MACE-MPA-0 (machine-learned potential) gives BaSrO2 (space group P4/mmm) a formation energy of -2.68 eV atom⁻¹.
TM gives orthorhombic CdHg2SSe2 (space group Cmc21) (remark: doubtful: it includes the strain energy of another functional's geometry) a formation energy of -0.26 eV atom⁻¹.
DFT-PBEsol predicts that ScMoB2 (space group Amm2) has a formation energy of -0.64 eV atom⁻¹.
MACE-MPA-0 (machine-learned potential) predicts that tetragonal TiRuNi2 intermetallic (space group P4/mmm) has a formation energy of -0.37 eV atom⁻¹.
DFT-PBEsol gives cubic RuCu2Al intermetallic (space group F-43m) a formation energy of -0.14 eV atom⁻¹.
DFT-HSE06 gives tetragonal Cu2TlBSe4 (space group I-4) a formation energy of -0.26 eV atom⁻¹.
MACE-MPA-0 (machine-learned potential) gives orthorhombic Pt2CuZn intermetallic (space group Pmmm) a formation energy of -0.38 eV atom⁻¹.
r2SCAN+D3(BJ) predicts that trigonal ScGeTe3 (space group P-31m) has a formation energy of -0.78 eV atom⁻¹.